the reaction Ti(C2H5)Cl3* + H* → TiCl3* + C2H6* on Al-terminated γ-TiAl(110) by harmonic transition-state theory on r2SCAN+rVV10//rev-vdW-DF2 (remark: the same calculation in rev-vdW-DF2 missed its lab check on barriers; the energy of spin polarization is rev-vdW-DF2's; a much lower path may exist; the slab's lower magnetic state isn't used) → log10 of the backward rate constant in s⁻¹ (300 °C, per site at unit coverages) 2.0
H-transfer step from adsorbed CH3CH2CH3 to the Rh(211) surface, CH3CH2CH3* → CH3CH2CH2* + H* by harmonic transition-state theory on RPBE//rev-vdW-DF2 → log10 of the backward rate constant in s⁻¹ (300 °C, per site at unit coverages) 7.4, log10 of the reaction probability per collision from the gas (300 °C) -9.2
Al(acac)Cl* → Al(acac)* + Cl* on the Al/Co-terminated CoAl(110) surface, acac: acetylacetonate by harmonic transition-state theory on RPBE//rev-vdW-DF2 → log10 of the backward rate constant in s⁻¹ (300 °C, per site at unit coverages) 5.1
reaction Mo((CH3)3CN)2(N(CH3)2)* → Mo((CH3)3CN)(N(CH3)2)* + (CH3)3CN* on Mo(321) by harmonic transition-state theory on r2SCAN+rVV10//rev-vdW-DF2 (remark: the same calculation in rev-vdW-DF2 missed its lab check on barriers; a ligand is bound by another atom than usual) → log10 of the backward rate constant in s⁻¹ (300 °C, per site at unit coverages) -1.4
reaction Ti(C6H6)2* → Ti(C6H6)* + C6H6* on Si-terminated C54-TiSi2(111) precovered with 17.6 Si per nm², surface cell area 1.82 nm² by harmonic transition-state theory on rev-vdW-DF2 (remark: this method missed its lab check on clean surfaces' barriers; the surface itself rearranges; the layer rearranges into a lower form than its reference; an adsorbed state may be short-lived; the layer is metastable; DFT didn't follow the whole path) → log10 of the backward rate constant in s⁻¹ (300 °C, per site at unit coverages) -5.3
the reaction Al(C2H5)2* + ScI3* → Al(C2H5)2I* + ScI2* on Al/Sc-terminated Al3Sc(111) by harmonic transition-state theory on rev-vdW-DF2 (remark: this method missed its lab check on barriers; an adsorbate has partly split; a lower path, on which other bonds change too, may exist) → log10 of the backward rate constant in s⁻¹ (300 °C, per site at unit coverages) 7.8
surface reaction MoBr4* + Si* → MoBr3* + SiBr* on the Si-terminated (112) surface of tetragonal MoSi2 by harmonic transition-state theory on optB88-vdW//rev-vdW-DF2 (remark: the same calculation in rev-vdW-DF2 missed its lab check on barriers; the surface itself rearranges; a lower path, on which other bonds change too, may exist) → log10 of the backward rate constant in s⁻¹ (300 °C, per site at unit coverages) -6.4
reaction CO* → C* + O* on Al-terminated θ-CuAl2(001) precovered with 10.9 O per nm², surface cell area 1.46 nm² by harmonic transition-state theory on RPBE//rev-vdW-DF2 (remark: the surface itself rearranges; the layer rearranges into a higher form than its reference, and a lower one may exist; the layer has a lower arrangement that the search missed; the saddle has no imaginary mode on a rigid slab; may include a further rebuilding of the surface; the saddle is mainly another motion than the bond's breaking) → log10 of the backward rate constant in s⁻¹ (300 °C, per site at unit coverages) -14.3